We ran HSE06-D3(BJ)//r2SCAN+rVV10 on the reaction Zr-O-H* + Sn(NMe2)4 → Zr-O-Sn(NMe2)3* + HNMe2 (next cycle's ligand exchange; following O-H* + ZrCl4 → O-ZrCl3* + HCl and then O-ZrCl3* + H2O → O-ZrCl2(OH)* + HCl and then O-ZrCl2(OH)* + H2O → O-ZrCl(OH)2* + HCl and then O-ZrCl(OH)2* + H2O → O-Zr(OH)3* + HCl; the grafted Zr is bonded to one O and one OH of the surface) on α-cristobalite SiO2(101) with 4.9 single silanols per nm² (1.63 nm² cell) (remark: r2SCAN+rVV10 missed its lab check on barriers; a barrierless path may exist) and found that its activation barrier (from the adsorbed state) is 0.08 eV, its transition-state energy (relative to the separated reactants) is -1.45 eV, its reverse barrier (from the adsorbed products) is 0.70 eV and its overall barrier (largest rise from any state to a later one, desorption included) is 1.09 eV.

We ran HSE06-D3(BJ)//r2SCAN+rVV10 on the etch step (*Ge)GeH2Cl + H2O(g) → *GeH + GeH2Cl(OH)(g) (H2O breaking the last Ge-Ge back bond) on H-terminated Ge(111) (one H per surface Ge atom) (1.25 nm² cell) (remark: r2SCAN+rVV10 missed its lab check on barriers) and found that its activation barrier (from the adsorbed state) is 1.71 eV, its transition-state energy (relative to the separated reactants) is 1.49 eV and its reverse barrier (from the adsorbed products) is 1.15 eV.